Computed values

At the r²SCANh level, Zr₂₂TaNbO₂₄N₁₆ (Pm) shows a heat of formation of -2.84 eV atom⁻¹.
At the DFT (r2SCAN) level, ordered ZnSe₀.₅S₀.₅ (Pna2₁) shows a heat of formation of -0.91 eV atom⁻¹.
At the DFT (r2SCAN) level, BaTiO₃ (Cmcm) shows a heat of formation of -3.35 eV atom⁻¹. When BaTiO3 (P4mm) is measured, the formation enthalpy is -1659.8 kJ/mol (298 K).
According to r²SCAN+rVV10, KScTe2 (R-3m) has a heat of formation of -1.48 eV atom⁻¹.